Q: What does PBEsol ΔSCF on r2SCAN+rVV10 geometries give for a C atom (in C2H6In; bonded to 3 H and In; one of 2 alike) of reacted InMe3 (split into C2H6In (on O) and CH3 (on Al)) on OH-terminated amorphous Al$_2$O$_3$ (7.2 OH nm⁻²) (at a coverage of 0.90/nm²) (remark: its lab check passed, but had no case like this; one small patch, and a learned potential made the glass; the surface is metastable, as it has a lower form; other products may be lower)?
A: The C 1s core-electron binding energy (CEBE) from the adsorbate-free substrate's vacuum level on a scale anchored to one measured line is 288.60 eV.

Task: estimate the HSE06 ΔSCF on r2SCAN+rVV10 geometries result for a C atom (in CH3; bonded to 3 H, and to Si of the surface) of reacted AlMe3 (split into C2H6AlCl (with Cl from the slab, with no bond to the surface) and CH3 (on Si)) on Si(111), with one Cl on each top Si atom (coverage 0.87 per nm²) (remark: its lab check passed, but had no case like this; other products may be lower).
Answer: C 1s core-electron binding energy (CEBE) from the adsorbate-free substrate's vacuum level on a scale anchored to one measured line 289.27 eV

Task: estimate the PBEsol ΔSCF on r2SCAN+rVV10 geometries result for a C atom (in C8H24N4Ta; bonded to 3 H and N, and to W of the surface) of reacted Ta(NMe2)5 (split into C8H24N4Ta (on W) and C2H6N (on W)) on W(110) (clean surface) (at a coverage of 0.88/nm²) (remark: its lab check passed, but had no case like this; other products may be lower).
Answer: C 1s core-level binding energy (CLBE, Fermi-level reference, aligned to one measured peak) 285.38 eV

Q: What does RPBE ΔSCF on r2SCAN+rVV10 geometries give for a C atom (in C2H6N; bonded to 3 H and N; C-N 1.47 Å) of reacted Ta(NMe2)5 (split into C8H24N4Ta (on Mo and O) and C2H6N (on Mo)) on Mo(110), with half a layer of O in threefold hollows (2×1) (coverage 0.89 per nm²) (remark: its lab check passed, but had no case like this; other products may be lower)?
A: The C 1s core-level binding energy (CLBE, Fermi-level reference, aligned to one measured peak) is 285.21 eV.